First-principles data

Compound, Space group, System, Theory, Remark, max. stable charge state q [e], Lowest stable charge state q [e]
tetragonal BaTiO3, P4mm, Y on Ba's site, DD-RSH-CAM, the perfect host is probably unstable at 0 K; a further charge may be stable; this method missed its lab check, 1, 0.00